DFT results

## As2B3GaN2 (P3m1, No. 156)
rev-vdW-DF2 results
calculated density: 4.469 g/cm³
average nearest-neighbor distance ⟨dNN⟩: 1.828 Å
unit-cell parameter a: 3.216 Å
cell parameter along the c axis: 11.61 Å
⟨d⟩ from the As site to its 3 NNs: 1.905 Å

## Li2O7PbTa2 (I4/mmm, No. 139)
DFT (PBEsol) results
calculated density: 8.106 g/cm³
average nearest-neighbor distance ⟨dNN⟩: 2.038 Å
unit-cell parameter a: 3.960 Å
cell parameter along the c axis: 18.16 Å
⟨d⟩ from the Pb site to its 12 NNs: 2.785 Å

## WPt3Te8 (Imm2)
rev-vdW-DF2 results
calculated density: 9.467 g/cm³
average nearest-neighbor distance ⟨dNN⟩: 2.716 Å
unit-cell parameter a: 3.747 Å
lattice constant b: 25.40 Å
cell parameter along the c axis: 6.598 Å
⟨d⟩ from the Pt site to its 6 NNs: 2.739 Å

## In3GaTe4 (P3m1)
PBE+D3(BJ) results
calculated density: 5.702 g/cm³
average nearest-neighbor distance ⟨dNN⟩: 2.752 Å
unit-cell parameter a: 4.237 Å
cell parameter along the c axis: 17.32 Å
⟨d⟩ from the Te site to its 3 NNs: 2.810 Å